DFT results

Y2AgIn (Fm-3m)
functional: DFT-r2SCAN
imaginary part of the dielectric constant due to interband transitions at 0.5 eV: 29
imaginary part of the dielectric constant due to interband transitions at 0.75 eV: 48
imaginary part of the dielectric constant due to interband transitions at 1 eV: 19
imaginary part of the dielectric constant due to interband transitions at 1.25 eV: 22
imaginary part of the dielectric constant due to interband transitions at 1.5 eV: 22
imaginary part of the dielectric constant due to interband transitions at 2 eV: 14